Computed values

- Sr$_{2}$ZnTeO$_{6}$ (space group P2$_{1}$/c): r2SCAN magnetic moment 0.00 μ_B/atom
- Tl$_{2}$TiO$_{3}$ (space group P2$_{1}$): r2SCAN magnetic moment 0.00 μ_B/atom